DFT results

Hf2MoSb in P4/mmm
functional: MS1
density of states within about 0.2 eV of the Fermi level: 0.637 states/eV per atom
mean Fermi velocity: 4.524 10⁵ m/s

LiNa2Nb3O6 in Cm
functional: MACE-MPA-0 (machine-learned potential)
shear modulus (Hill average): 63.32 GPa
Young's modulus (Hill average): 162.1 GPa
highest zone-centre vibration of the computed cell: 546.2 cm⁻¹
energy of mixing from LiNbO2 and NaNbO2 in the R3m structure: 19.46 meV/atom
Poisson's ratio (Hill average): 0.280
longitudinal speed of sound in a polycrystal: 6.245 km/s

Rb4HCl2Br in P2/m, -1% uniaxial strain along [100]
functional: GW (G0W0@HSE06)
theoretical band gap: 6.34 eV

Co4As4SeS3 in R3
functional: PET-OMat-S (machine-learned potential)
energy of formation: -0.41 eV/atom

F2HLa in R3m
functional: rVV10
lowest optical phonon at the zone centre (negative if imaginary): 178.4 cm⁻¹

ordered In0.75Ga0.25P0.75Sb0.25 in Pmm2
functional: DFT (r2SCAN)
volume: 26.3 Å³/atom

In3Zr in I4/mmm, +1.2% biaxial strain in the (001) plane
functional: DFT (PBEsol)
volume: 22.1 Å³/atom

GaNTi2 MAX phase
functional: DFT (PBEsol)
resistivity from phonons at 300 K (in the basal plane): 19.98 μΩ cm
resistivity from phonons at 300 K (along c): 21.20 μΩ cm
electron-phonon coupling constant λ: 0.256
electrons' mean free path at 300 K: 8.621 nm